Calculations on O on N's site next to Ti on Al's site in wurtzite AlN (P63mc) (charge 0, spin 1, about Cs symmetry, nucleus: Al with 4 N at 1.85 to 1.90 Å, 3.19 Å from the atom with the most spin) with r2SCAN on HSE06 geometries (remark: the isotropic part lacks core polarization) yield an isotropic hyperfine parameter a for ²⁷Al of 3.94 MHz and a b(²⁷Al) = (A_∥ − A_iso)/2 of -0.41 MHz.